Q: What does PBEsol + Landauer transport give for the Si-rich antiphase boundary on (0 0 1) with displacement vector 1/3[0 0 1] in C11b WSi2 (remark: the same calculation in r2SCAN missed its lab check on pure metals' clean boundaries; sensitive to the cell, as the crystal has few channels)?
A: The specific resistance is 2.20 fΩ m², the mean electron reflectivity is 24.8 % and the Landauer conductance divided by cross-sectional area is 0.1129 ×10¹⁵ S/m².